Simulation summary

[LAK on r²SCAN geometries] low-density amorphous InGaZnO₄ (4.75 g/cm³), H atom (of a hydroxyl; nearest O at 0.964 and 3.01 Å; its O has Ga at 1.88 Å (which has 3 O), In at 2.21 Å (6 O)) at an O vacancy holding two H (charge +2; as one H on metal and a hydroxyl; the missing O was bonded to 1 In, 1 Ga and 1 Zn; nearest metals Ga at 1.8 Å, In at 2.1 Å, Zn at 2.6 Å, Ga at 3.1 Å and Zn at 3.8 Å) (remark: such values missed their lab check, which had only other elements; a learned potential made the glass): C_Q(²H) = 0.307 MHz, asymmetry parameter η of the electric field gradient tensor = 0.08
[HSE06 on r²SCAN geometries] In-Ga-Zn oxide (amorphous, 4:2:3 metal atomic ratio), H atom (neighbours In at 1.92 Å (which has 5 O), In at 2.28 Å (5 O), In at 2.34 Å (5 O); nearest O at 2.63 and 2.74 Å) at an O vacancy holding one H (charge +1; as H on metal; the missing O was bonded to 3 In and 1 Zn; nearest metals In at 2.1 Å, In at 2.3 Å, Zn at 2.3 Å, In at 2.4 Å and Zn at 3.2 Å) (remark: such values missed their lab check, which had only other elements; a learned potential made the glass): C_Q(²H) = 0.026 MHz, asymmetry parameter η of the electric field gradient tensor = 0.21
[r2SCAN] amorphous Ga-Zn oxide (Ga:Zn = 1:1), H atom (of a hydroxyl; nearest O at 0.970 and 2.39 Å; its O has Ga at 1.91 Å (which has 5 O), Zn at 1.97 Å (3 O)) at interstitial H (charge -1; as a hydroxyl; nearest metals Ga at 2.4 Å, Zn at 2.4 Å, Zn at 2.7 Å, Zn at 3.1 Å and Zn at 3.2 Å) (remark: such values missed their lab check, which had only other elements; a learned potential made the glass; metals trap two of the electrons, and in HSE06 such forms are almost never as stable as charge +1; includes a lasting rearrangement of the glass): C_Q(²H) = 0.285 MHz, asymmetry parameter η of the electric field gradient tensor = 0.08
[LAK on r²SCAN geometries] amorphous In-Ga-Zn oxide (In:Ga:Zn = 2:1:1), H atom (of a hydroxyl; nearest O at 0.967 and 2.56 Å; its O has In at 2.17 Å (which has 6 O), In at 2.25 Å (6 O), In at 2.29 Å (6 O)) at interstitial H (charge +1; as a hydroxyl; nearest metals In at 2.7 Å, In at 2.7 Å, In at 2.8 Å, In at 3.2 Å and Ga at 3.4 Å) (remark: such values missed their lab check, which had only other elements; a learned potential made the glass): C_Q(²H) = 0.300 MHz, asymmetry parameter η of the electric field gradient tensor = 0.02
[HSE06 on r²SCAN geometries] In-Ga-Zn oxide (amorphous, 2:2:1 metal atomic ratio), H atom (of a hydroxyl; nearest O at 0.988 and 1.71 Å; its O has In at 2.17 Å (which has 6 O), In at 2.24 Å (6 O), In at 2.28 Å (6 O)) at interstitial H (charge +1; as a hydroxyl; nearest metals In at 2.3 Å, Ga at 2.6 Å, In at 2.6 Å, In at 2.7 Å and Ga at 2.9 Å) (remark: such values missed their lab check, which had only other elements; a learned potential made the glass): C_Q(²H) = 0.225 MHz, asymmetry parameter η of the electric field gradient tensor = 0.04
[LAK on r²SCAN geometries] amorphous In-Zn oxide (In:Zn = 1:3), H atom (of a hydroxyl; nearest O at 1.011 and 1.59 Å; its O has Zn at 1.97 Å (which has 5 O), In at 2.10 Å (6 O)) at interstitial H (charge +1; as a hydroxyl; nearest metals Zn at 2.3 Å, In at 2.5 Å, Zn at 2.7 Å, Zn at 2.7 Å and Zn at 2.8 Å) (remark: such values missed their lab check, which had only other elements; a learned potential made the glass; includes a lasting rearrangement of the glass): C_Q(²H) = 0.164 MHz, asymmetry parameter η of the electric field gradient tensor = 0.07
[LAK on r²SCAN geometries] indium zinc oxide (amorphous, 1 In per 5 Zn), H atom (of a hydroxyl; nearest O at 0.966 and 2.38 Å; its O has Zn at 1.99 Å (which has 4 O), Zn at 2.04 Å (4 O), Zn at 2.10 Å (5 O)) at interstitial H (charge +1; as a hydroxyl; nearest metals Zn at 2.3 Å, Zn at 2.4 Å, Zn at 2.4 Å, Zn at 2.5 Å and Zn at 2.9 Å) (remark: such values missed their lab check, which had only other elements; a learned potential made the glass; includes a lasting rearrangement of the glass): C_Q(²H) = 0.302 MHz, asymmetry parameter η of the electric field gradient tensor = 0.01
[LAK on r²SCAN geometries] In-Ga-Zn oxide (amorphous, 2:1:3 metal atomic ratio), H atom (of a hydroxyl; nearest O at 0.980 and 2.00 Å; its O has In at 2.11 Å (which has 5 O), In at 2.25 Å (6 O)) at interstitial H (charge -1; as a hydroxyl; nearest metals In at 2.5 Å, Zn at 2.7 Å, In at 2.8 Å, In at 2.8 Å and In at 3.1 Å) (remark: such values missed their lab check, which had only other elements; a learned potential made the glass; it may ionize in a larger cell; metals trap two of the electrons, and in HSE06 such forms are almost never as stable as charge +1; includes a lasting rearrangement of the glass): C_Q(²H) = 0.254 MHz, asymmetry parameter η of the electric field gradient tensor = 0.02
[HSE06 on r²SCAN geometries] amorphous In-Ga-Zn oxide (In:Ga:Zn = 3:1:2), H atom (of a hydroxyl; nearest O at 0.995 and 1.72 Å; its O has Zn at 1.99 Å (which has 4 O), Zn at 2.04 Å (3 O), In at 2.40 Å (6 O)) at interstitial H (charge -1; as a hydroxyl; nearest metals Zn at 2.4 Å, Zn at 2.4 Å, Zn at 2.5 Å, In at 2.8 Å and In at 2.9 Å) (remark: such values missed their lab check, which had only other elements; a learned potential made the glass; metals trap two of the electrons, and in HSE06 such forms are almost never as stable as charge +1): C_Q(²H) = 0.207 MHz, asymmetry parameter η of the electric field gradient tensor = 0.00
[LAK on r²SCAN geometries] In-Ga-Zn oxide (amorphous, 4:1:1 metal atomic ratio), H atom (neighbours In at 1.75 Å (which has 5 O), In at 2.05 Å (6 O); nearest O at 2.25 and 2.54 Å) at interstitial H (charge -1; as H on metal; nearest metals In at 1.7 Å, In at 2.1 Å, In at 3.1 Å, Ga at 3.2 Å and Ga at 3.4 Å) (remark: such values missed their lab check, which had only other elements; a learned potential made the glass; usually not the lowest form at this charge): C_Q(²H) = 0.076 MHz, asymmetry parameter η of the electric field gradient tensor = 0.14
[HSE06 on r²SCAN geometries] In-Ga-Zn oxide (amorphous, 10:1:1 metal atomic ratio), H atom (of a hydroxyl; nearest O at 1.003 and 1.62 Å; its O has Zn at 2.13 Å (which has 5 O), In at 2.20 Å (6 O), In at 2.28 Å (5 O)) at interstitial H (charge +1; as a hydroxyl; nearest metals Zn at 2.4 Å, In at 2.6 Å, Ga at 2.6 Å, In at 2.7 Å and In at 2.8 Å) (remark: such values missed their lab check, which had only other elements; a learned potential made the glass): C_Q(²H) = 0.184 MHz, asymmetry parameter η of the electric field gradient tensor = 0.04
[LAK on r²SCAN geometries] In-Ga-Zn oxide (amorphous, 1:1:4 metal atomic ratio), H atom (neighbours Zn at 1.67 Å (which has 3 O), Zn at 1.75 Å (3 O), Zn at 2.17 Å (4 O); nearest O at 2.34 and 2.66 Å) at interstitial H (charge -1; as H on metal; nearest metals Zn at 1.7 Å, Zn at 1.8 Å, Zn at 2.2 Å, Zn at 2.7 Å and Zn at 2.9 Å) (remark: such values missed their lab check, which had only other elements; a learned potential made the glass; usually not the lowest form at this charge; the sign means little, as η is near 1): C_Q(²H) = 0.046 MHz, asymmetry parameter η of the electric field gradient tensor = 0.90